- clean (0001) facet of Ru, reaction Ru(C6H6)(chd) → Ru(chd)* + C6H6* (Ru(C6H6)(chd) = (benzene)(1,3-cyclohexadiene)ruthenium) at a full inhibitor layer of acetylacetone (enol) (bound by Hacac → C5H7O2* + ½ H2; 2.5 per nm²), at a gas pressure of 10 Pa, in a 1.57 nm² simulation cell: transition-state theory on r2SCAN+rVV10 (remark: not checked against measurements; an upper limit; from a constrained structure, not a true saddle; the inhibitors move aside, over an unknown barrier; the true top may be higher; with estimated vibrations) log10 of the forward prefactor in s⁻¹ at 250 °C, with the adsorbed state as the initial state 11.9, common logarithm of the forward reaction rate coefficient (per second, from the adsorbed state) at 250 °C -11.1
- non-crystalline Si3N4 with 4.3 surface NH2 and 4.3 surface NH per square nanometer, reaction Ru(tmm)(CO)3 → Ru(tmm)(CO)2* + CO (Ru(tmm)(CO)3 = tricarbonyl(trimethylenemethane)ruthenium) at a full inhibitor layer of pivalic acid (bound by tBuCOOH + NH2* → C5H9O2* + NH3; 3.4 per nm²), at a gas pressure of 10 Pa, in a 1.16 nm² simulation cell: transition-state theory on r2SCAN+rVV10 (remark: not checked against measurements; from a constrained structure, not a true saddle; its edge-sharing tetrahedra may be unusually reactive; one patch of a glass that a learned potential made; the slab has a lower form; with estimated vibrations) log10 of the forward prefactor in s⁻¹ at 250 °C, with the adsorbed state as the initial state 13.5
- Cu2O(100) slab with 5.6 bridge-bonded OH per nm² (native Cu oxide model), reaction [C2H3O2]* + MoCl5 → Cl* + [C2H3O2]MoCl4* at a full inhibitor layer of acetic acid (bound by AcOH + OH* → C2H3O2* + H2O; 5.6 per nm²), less one molecule per cell,, at a gas pressure of 10 Pa, in a 1.43 nm² simulation cell: transition-state theory on r2SCAN+rVV10 (remark: not checked against measurements; from a constrained structure, not a true saddle; the constraint may raise the top; with estimated vibrations) log10 of the forward prefactor in s⁻¹ at 400 °C, with the adsorbed state as the initial state 13.2, common logarithm of the forward reaction rate coefficient (per second, from the adsorbed state) at 400 °C 7.7
- Si(100)-(2×1), with one H on each dimer atom, reaction Si-H* + Ru(PhEt)(Et-chd) → Si-Ru(Et-chd)(PhEt·H)* (Ru(PhEt)(Et-chd) = (1-ethyl-1,4-cyclohexadiene)(ethylbenzene)ruthenium), 1.18 nm² cell, gas at 10 Pa: transition-state theory on r2SCAN+rVV10 (remark: this method missed its lab check on sticking probabilities; a higher saddle may lie on the way; a lower path may exist; crowded by its periodic images; with estimated vibrations) log10 of the forward prefactor in s⁻¹ at 250 °C, with the adsorbed state as the initial state 10.5, common logarithm of the forward reaction rate coefficient (per second, from the adsorbed state) at 250 °C -0.5